DFT results

According to r2SCAN+U+rVV10, monoclinic Br₁₂Cs₄CuSb₂ (C2/m) has a volume of 33.8 Å³ per atom.
At the r²SCAN level, orthorhombic Au₃Ba₂Cu (Fmmm) shows a volume of 27.5 Å³ per atom.
At the r²SCAN level, Ca2Ag3Ga4Sn (P-4m2) shows a volume of 21.2 Å³ per atom.
According to r²SCAN, tetragonal Ni₃PdSb₄Sr₂ (P4̄m2) has a volume of 21.3 Å³ per atom.
According to r²SCAN, monoclinic BiNaO₃Sr (P2₁/m) has a volume of 16.3 Å³ per atom.
According to r²SCAN, orthorhombic GePdRh (Pnma) has a volume of 14.6 Å³ per atom.
According to r²SCAN, tetragonal In₂Mg₂Pd (I4₁/amd) has a volume of 21.7 Å³ per atom.
According to r²SCAN, tetragonal Ir₄NiW₃ (I4/mmm) has a volume of 14.3 Å³ per atom.